crystal, space group, theory, theoretical density [g/cm^3], E_compound − E_competing phases [meV/atom], atomisation energy per atom [eV/atom]
Ba3VO5, P4/mmm, r2SCAN, 6.07, 39, 5.69